- first transition state in the aqueous cleavage of the Si-Si bond of Si(OH)3-SiH3 (a cluster model of silicon) by HF2⁻, no further explicit waters, etchant at 1 mol/L, associative path; at this point: Si-F forms: ωB97M-V/SMD//B3LYP-D4 Si-Si Wiberg bond order (bond to the leaving group) 0.89, intrinsic atomic orbital charge on the central Si 1.54 e, intrinsic atomic orbital charge on the leaving Si 0.30 e, Si-F Wiberg bond order (forming bond) 0.23
- zinc-blende indium(III) phosphide (F4̄3m), diffusion of interstitial oxygen, path: the lowest for long-range travel, charge 0: r2SCAN meta-GGA (remark: this method missed its lab check) migration volume (positive if pressure raises the barrier) -3.4 Å³, slope of the migration barrier with tensile biaxial strain in the (001) plane (minimum over orientations) -9 meV/%, slope of the migration barrier with tensile biaxial strain in the (001) plane (maximum over orientations) 57 meV/%, slope of the migration barrier with tensile strain under uniaxial stress along [110] (minimum over orientations) -4 meV/%, slope of the migration barrier with tensile strain under uniaxial stress along [110] (maximum over orientations) 30 meV/%
- surface reaction SiCl₃N(C(CH₃)(NCH₃))(CH₃)(ads) → SiCl₂N(C(CH₃)(NCH₃))(CH₃)(ads) + Cl(ads) on RhSi(011) (MnP structure, Si termination, b < a < c): optB88-vdW//rev-vdW-DF2 (remark: the same calculation in rev-vdW-DF2 missed its lab check; a lower, chelated state may have been missed; the saddle is mainly another motion than the bond's breaking) activation barrier from the adsorbed reactant 0.44 eV
- the gas-phase ion-pair formation e⁻ + Hdmae → dmae⁺ (rearranged) + H⁻ + e⁻, parent molecule: 2-dimethylaminoethanol, dmae: 2-dimethylaminoethoxyl radical: PBE0-D3(BJ)//ωB97X-D3(BJ) (remark: not checked against measurements) thermochemical threshold energy at 0 K 8.64 eV
- Si3N4 on Si(111), mean line of the regular Si atoms inside the amorphous Si3N4 in a stack: r2SCAN ΔSCF on HSE06 geometries (remark: one small model of the interface; the frozen core made Si's shifts 12% too large in test molecules; includes this model's interface dipole) core-level Si 2p binding-energy shift (relative to the mean line inside the Si) 2.65 eV
- formation of Al(CH₃CH(CH₂)CH₃)* and one Br adatom from Al(CH₃CH(CH₂)CH₃)Br* on the Al-terminated (110) surface of γ-phase TiAl: rev-vdW-DF2 (remark: this method puts whole depositions too far uphill) reaction energy (each species adsorbed separately) 0.08 eV
- iridium monosilicide (Pnma), silicon interstitial: DFT (PBEsol) (remark: the same calculation in r2SCAN missed its lab check on diffusion in compounds; the perfect crystal would probably distort at 0 K; a lower path may exist; the crystal distorts easily, so it may depend on the cell) migration barrier (along a) 1.33 eV
- low-density SiO₂ glass, one CH4 molecule, site of lowest insertion energy in one supercell, nearest atom of the unperturbed glass 3.45 Å from its center, tightest contact H–O 2.72 Å, thermal motion neglected: r2SCAN+rVV10 (remark: the glass is a bond-switching model) Bader charge of the molecule 0.01 e, longest bond length in the molecule 1.093 Å, largest displacement of an atom of the glass 0.01 Å, strain energy of the glass 0.00 eV
- bare W(110) vs. amorphous Si₃N₄ (4.3 nm⁻² NH₂, 4.3 nm⁻² NH), initial uptake of Hf(NO3)4 after the inhibitor aniline (100 Pa; a layer with a one-molecule gap in each cell wherever it stays), partial pressure of the precursor: 10 Pa: transition-state theory on rev-vdW-DF2//r2SCAN+rVV10 (no better than guessing on published processes) (remark: this method missed its lab check on sticking probabilities; first steps on ideal surfaces, not a film's selectivity; one patch of a glass that a learned potential made; the slab has a lower form; this approach missed its lab check on selectivity; uptake on Si3N4 may be too high; uptake on W(110) may be too high) log10 of the uptake rate on W(110) over that on Si3N4 (250 °C) 2.7, log10 of the uptake rate on W(110) over that on Si3N4 (350 °C) 3.4
- tungstenite (tungsten disulphide) (P6₃/mmc), gold in an interstitial position, chemical potentials referenced to the elemental phases: HSE06 hybrid DFT (remark: a lower state may be missing; not checked against measurements) formation energy with Fermi level in mid gap 3.11 eV, most stable charge with Fermi level in mid gap 1 e, formation energy with Fermi level at valence band top (charge +1) 2.31 eV, formation energy with Fermi level at valence band top (charge 0) 3.65 eV, formation energy with Fermi level at valence band top (charge -1) 4.99 eV
- low-density amorphous InGaZnO₄ (4.75 g/cm³), In atom (with a share of the trapped electrons; neighbours O at 2.10, 2.26, 2.31, 2.42 and 2.53 Å; nearest metal Zn at 2.70 Å; 2.94 Å from the defect) at interstitial H (charge -1; as a hydroxyl; nearest metals Zn at 2.5 Å, In at 2.9 Å, Ga at 3.3 Å, Ga at 3.4 Å and Zn at 3.6 Å): r2SCAN meta-GGA (remark: not checked against measurements; a learned potential made the glass; it may ionize in a larger cell; metals trap two of the electrons, and in HSE06 such forms are almost never as stable as charge +1; without the cell's charged background, about 0.2 eV higher per unit of positive charge; with the core hole its sign may differ) initial-state In 1s binding-energy shift (relative to its element's mean in the defect-free film) -0.05 eV, initial-state In 1s binding-energy shift (relative to the same atom without the defect) -0.09 eV
- Cu monomer on a monolayer of Pt strained pseudomorphically to W(110): r2SCAN+rVV10 (remark: not checked against measurements; the added element's arrangement is assumed) hopping diffusion barrier in the easiest direction 0.301 eV